Simulation summary

At the DFT-r2SCAN level, the (10-11) surface of Er3Ni7Be2 in R-3m (no spin) shows a surface energy γ of 1.98 J m⁻². At the r2SCAN+U level, the (100) surface of Mo2(PO4)(P2O7) in C2 shows an ionization potential (IP) of 6.06 eV.